First-principles data

[GGA-PBEsol] LaLuO3 [No. 13], 2:2 superlattice: mean high-frequency relative permittivity = 4.814, long-wavelength index of refraction (isotropic average) = 2.194
[GGA-PBEsol] ZnSiO3 [R3c]: mean high-frequency relative permittivity = 4.026, onset energy of strong light absorption (abs. coeff. 10/μm) = 5.396 eV, reflectance (589 nm) = 11.59 %, index of refraction at 589 nm = 2.033, extinction coefficient at 589 nm = 0.000, index of refraction at 193 nm = 2.400 [experiment: ZnSiO3 (amorphous): refractive index = 1.65 (at 589 nm)]
[GGA-PBEsol] ScInNb2O8 [No. 3], 1:1 superlattice: mean high-frequency relative permittivity = 5.993, long-wavelength index of refraction (isotropic average) = 2.448
[GGA-PBEsol] Al2SbAs [P-421m], 2 + 2 superlattice (remark: doubtful): mean high-frequency relative permittivity = 10.55, long-wavelength index of refraction (isotropic average) = 3.248